| crystal | space group | case | functional | adsorption energy of intact H2O (RPBE) [eV] |
|---|---|---|---|---|
| Fe8Al2Si | C2/m, no. 12 | (51-1) face | RPBE | -0.22 |
| Ir2ZnSi | P4/mmm, no. 123 | (102) face | RPBE | -0.11 |